{"compound": "Ge5SiN8", "space_group": "F-43m", "method": "PET-MAD-S 1.6 (machine-learned potential)", "enthalpy of formation [eV/atom]": -0.2}
{"compound": "Al2PAs", "space_group": "P3m1", "system": "-3% biaxial strain in the (11-20) plane", "method": "GGA-PBEsol", "lowest zone-center optical phonon frequency (negative if imaginary) [cm-1]": 42.98, "average high-frequency dielectric constant": 8.977, "mean long-wavelength refractive index": 2.996}
{"compound": "GaAl3As4", "space_group": "Amm2", "system": "+2.4% biaxial (100) strain at constant perpendicular cell length", "method": "GW (G0W0 from PBE)", "calculated band gap Eg [eV]": 1.6, "experiment": "unstrained Ga0.25Al0.75As (alloy, F-43m): band gap 2.0 eV (300 K, indirect, Schottky barrier photoresponse)"}
{"compound": "La3Ge7", "space_group": "Cmmm", "method": "r²SCAN+rVV10", "N(E) within ~0.2 eV of EF [states/eV per atom]": 0.462}